We ran r²SCAN on HSE06 geometries on the Sn_{Si}-Zn_{Si} associate in c-silicon (charge -1, spin 1/2, about C3v symmetry, nucleus: Si with 1 Zn at 2.33 Å and 3 Si at 2.33 to 2.35 Å, 3.83 Å from the atom with the most spin, mean of 3 alike) (remark: the isotropic part lacks core polarization) and found that its ²⁹Si Fermi contact term is -10.9 MHz and its A_dip(²⁹Si) (A∥ = A_iso + 2A_dip) is -3.26 MHz.